Computed values

compound; space group; theory; average interband ε2 from 800 to 2500 nm; volume-normalized absorption cross-section of a small spherical particle in water, averaged over λ = 700–1350 nm [μm² per μm³]; volume-normalized absorption cross-section of a small spherical particle in water, averaged over λ = 400–700 nm [μm² per μm³]
CrB-type VB; Cmcm; r²SCAN; 40.6; 4.5; 12.5
orthorhombic ScPdSi; #62; r²SCAN; 25.3; 6.1; 17.2
triclinic Li5Ti8O16; #1; r²SCAN; 14.0; 8.74; 20.0
rhombohedral In3Te; #166; r2SCAN+rVV10; 39.1; 3.6; 11.2
tetragonal MgHfPd; #129; r²SCAN; 22.2; 6.9; 13.7
triclinic Pd13Se2; #2; r²SCAN; 58.7; 3.9; 17.2
orthorhombic Sr3Pd2Au3; #63; r²SCAN; 25.6; 9.6; 25.3
orthorhombic Sc5Sb4Se; #71; r²SCAN; 9.9; 5.8; 13.0
tetragonal Sc2O; #141; r²SCAN; 21.7; 8.6; 23.4
ScAl2B6; P6/mmm; r²SCAN; 14.0; 4.6; 19.5
ScNiSi; Pnma; r²SCAN; 24.8; 6.7; 15.5
tetragonal Pd5SnAs; #123; r²SCAN; 33.6; 4.8; 18.3